Simulation summary

Crystal  Case  Functional  Remark  Energy of the lowest-lying product found for the same dissociation relative to the separated reactants (connectivity may differ from that written) [eV]
clean (-111)-oriented slab of monoclinic HfO<sub>2</sub>  etch step SF6(g) → 3 F (each on 1 Hf) + SF3 (near the surface, with no covalent bond to it), where the SF3 is held as a cation (SF6 breaking its S-F bond), simulation cell with a 1.31 nm² cross-section parallel to the surface  RPBE//r2SCAN+rVV10  not checked against measurements  -0.80